* clean W(110) surface, reaction C4H10N* → C4H9* + HN* at a full inhibitor layer of butylamine (bound by BuNH2 → C4H10N* + ½ H2; 6.1 per nm²), 1.48 nm² cell: transition-state theory on r2SCAN+rVV10 (remark: this method missed its lab check on layers' densities and losses; with estimated vibrations) log10 of the forward-reaction A-factor (in 1/s) at 250 °C 13.7, log10 k_fwd (k_fwd in s⁻¹) at 250 °C 0.4